We ran r²SCAN on CuTa2O6 in No. 2 (evaluated at temperature T = 600 K) and found that its median speed of the phonons responsible for heat conduction along the hardest heat-flow direction is 1.5 km/s and its median phonon scattering time for heat-carrying modes in the direction of poorest heat conduction is 4.2 ps. When PbSeO4 in No. 14 is calculated with r²SCAN, the electronic contribution to the dielectric constant is 3.81, the ionic contribution to the dielectric constant is 17.8, the real part of the refractive index is 1.95, the optical birefringence is 0.065, the normal-incidence reflectance below the band gap is 0.104 and the αel is 10.5 Å³ per formula unit. As measured, it has a refractive index of 1.98 (at 589 nm, greatest principal value). We ran r²SCAN+rVV10 on BiCuSe2 in No. 62 and found that its formation energy from the elements is -0.31 eV per atom. In experiments on BiCuSe2 (phase not stated), the formation enthalpy is -105.9 kJ/mol, or -0.2744 eV/atom (298 K, EMF). We ran r²SCAN on HfZr2Ni4Bi2Sb2 in I-42m (at 600 K) and found that its lattice thermal conductivity along the a axis within a single 100 nm grain is 2.1 W/m·K, its intragrain lattice thermal conductivity along b for a grain size of 100 nm is 2.1 W/m·K and its c-axis κph within one 100 nm crystallite is 1.7 W/m·K.